Computed values

Within r2SCAN+rVV10, the reaction H2O(g) → O(surface) + H2(g) on pristine p(2×2)-reconstructed Si0.5Ge0.5(100) slab with tilted dimers after O adsorption at 1.6 per nm² (1.23 nm² surface cell) (remark: this method missed its lab check on metals; a rebuilt layer, which a real surface needn't reach; one random arrangement of the alloy) is found to have a mean reaction energy between zero coverage and this coverage of -1.41 eV. The reaction 1/2 N2(g) → N(surface) on initially unpassivated niobium (110) surface with nitrogen adsorbed to an areal density of 13.0 atoms/nm² (0.92 nm² surface cell) was studied in r2SCAN+rVV10 (remark: this method missed its lab check; a rebuilt layer, which a real surface needn't reach), where its mean reaction energy between zero coverage and this coverage equals -2.88 eV and its ΔEr averaged over the coverage interval starting at 9.8 nm⁻² and ending at this coverage equals -2.80 eV.